DFT results

| Crystal | System | Theory | Remark | E_vac − E_CBM [eV] |
|---|---|---|---|---|
| Br2 Ge1 La2 | 2D form, +0.8% in-plane biaxial strain | HSE06@PBE | - | 3.96 |
| ordered W0.5Mo0.5O3 | 2D form | HSE06@PBE | doubtful | 6.42 |
| Pt1 S3 Se3 Zr2 | 2D form | rVV10 | - | 4.97 |
| Ga1 In1 Se3 | 2D form | DFT-r2SCAN | - | 5.85 |
| indium(II) telluride | 2D form | RPBE | - | 4.12 |
| Bi1 Sb1 Te3 | 2D form, +1.5% in-plane uniaxial strain perpendicular to the shortest lattice vector | DFT-PBEsol | - | 4.48 |
| Mo1 S3 Se3 W2 | 2D form, -1.2% in-plane uniaxial strain perpendicular to the shortest lattice vector | DFT-PBE | doubtful | 3.51 |
| tungsten sulfide selenide | 2D form | DFT-PBEsol | doubtful | 3.29 |
| Sb4 Sc2 Te9 | 2D form | RPBE | - | 3.95 |
| BSb | sheet, +2% biaxial strain in its plane | DFT (LDA) | - | 4.45 |
| CdNi2Br6 | sheet, +2% uniaxial strain in its plane, at right angles to a shortest lattice vector | DFT-PBEsol | - | 5.22 |
| Bi1 In1 Se2 Te1 | 2D form | HSE06@PBE | doubtful | 4.57 |